Compound & Space group & Theory & Result \\
\hline
monoclinic PdSiS3(20-3) surface & C2/m, monoclinic & r2SCAN+rVV10 & specific surface energy 0.18 J/m² \\
tetragonal CaCoGa2Al4 & P4/mmm, tetragonal & DFT (r2SCAN) & minimum eigenvalue of the electron-phonon resistivity tensor ρe-ph at 300 K 12.40 uOhm cm; maximum-to-minimum directional resistivity ratio 1.64; Ziman resistivity ρe-ph at T = 77 K (r²SCAN) 1.70 uOhm cm; temperature coefficient of resistivity (TCR) due to electron-phonon scattering at 300 K, calculated with r2SCAN 0.385 % per K; electron transport lifetime τtr at 300 K (Drude model, r2SCAN) 13.4 fs; unscreened plasma frequency ωp from the r²SCAN functional 5.06 eV \\